DFT results

| compound | space group | case | functional | remark | frequency below which phonons carry 50% of the heat [THz] | cutoff phonon mean free path for 50% accumulation of κ$_{lat}$ [nm] |
|---|---|---|---|---|---|---|
| 3C-silicon carbide | #216 | $\mathrm{Au_{C}}$ defect, charge +3, no free-carrier scattering, 1e20 defects/cm³, 300 K, relaxation-time approximation | PBEsol (partly with r²SCAN force constants) + T-matrix and Boltzmann transport | the same calculation in r2SCAN missed its lab check on dopants that give free carriers; the defect's scattering is probably a little low; from a small supercell, whose images affect the defect strongly | 5.5 | 150 |